DFT results

rev-vdW-DF2 predicts that EtCp adsorbed on Ir(111) has a shortest C–Ir bond length between adsorbate and surface of 2.13 angstrom and a maximum C-C bond length within the adsorbate of 1.52 angstrom.